According to DFT-r2SCAN, AgBiS$_2$ (R$\bar{3}$m, no. 166) has a shear modulus of 18 GPa and a Young's modulus of 50 GPa.

According to r2SCAN+rVV10, CrCl$_2$F (Immm, no. 71) has a shear modulus of 26 GPa and a Young's modulus of 62 GPa.

According to r2SCAN+rVV10, Rb2CaF4 (I4/mmm) has a shear modulus of 20 GPa and a Young's modulus of 52 GPa.

At the DFT-r2SCAN level, Ca4P2O (I4/mmm) shows a shear modulus of 49 GPa and a Young's modulus of 117 GPa.